| Crystal | System | Method | Remark | log10 of the site-normalised net rate (s⁻¹) at 150 °C, parallel reactions not considered | log10 of the site-normalised net rate (s⁻¹) at 250 °C, parallel reactions not considered | log10 of the site-normalised net rate (s⁻¹) at 350 °C, parallel reactions not considered |
|---|---|---|---|---|---|---|
| methylated amorphous SiO2 (a model of SiOCH), with 2.8 Si-CH3 and 1.4 OH per nm² | reaction O-H* + Ru(EtCp)(dmpd) → O-Ru(EtCp)* + Hdmpd (Ru(EtCp)(dmpd) = (2,4-dimethylpentadienyl)(ethylcyclopentadienyl)ruthenium) at a full inhibitor layer of bis(dimethylamino)dimethylsilane (bound by SiMe2(NMe2)2 + H* → SiC4H12N* + C2H7N; 0.7 per nm²), 1.45 nm² cell, gas at 10 Pa | transition-state theory on ωB97M-V//r²SCAN+rVV10 | not checked against measurements; from a constrained structure, not a true saddle; one patch of a glass that a learned potential made; the slab may have a lower form; the top may be a constrained point on the way into the layer; with estimated vibrations | -15.4 | -12.6 | -10.8 |